First-principles data

r2SCAN run on amorphous InGaZnO4, O atom (bonded to 2 In and 1 Ga; 2.23 Å from the defect) at interstitial H (charge +1; as a hydroxyl; nearest metals Ga at 2.4 Å, Ga at 2.7 Å, Zn at 2.7 Å, Ga at 2.8 Å and Ga at 3.2 Å) (remark: not checked against measurements; a learned potential made the glass; includes a lasting rearrangement of the glass; without the cell's charged background, about 0.2 eV higher per unit of positive charge; with the core hole its sign may differ) finished: O 1s binding energy shift without final-state effects, relative to the O average in the defect-free film = -0.08 eV, O 1s binding energy shift without final-state effects, relative to the same atom in the absence of the defect = -0.27 eV